First-principles data

We ran DD-PBE0 on HSE06 geometries on C on Al's site next to interstitial H in alpha-Al2O3 (R-3c) (charge -1, spin 1/2, about C1 symmetry, nucleus: Al with 6 O at 1.84 to 2.13 Å, 3.08 Å from the atom with the most spin) (remark: this charge is never the stable one) and found that its ²⁷Al quadrupolar coupling constant is 5.23 MHz and its Voronoi spin population of the atom is 0.004 electrons.